At the optB86b-vdW on r2SCAN geometries level, Au solute in C1 Ta1 in Fm-3m (rich limits set by the pure elements or spontaneous vacancies, ignoring other compounds) (remark: the same calculation in r2SCAN missed its lab check) shows an equilibrium activation energy of diffusion by C vacancies, from its most stable site (Ta-rich) of 3.39 eV and an equilibrium activation energy of diffusion by C vacancies, from its most stable site (C-rich) of 3.99 eV.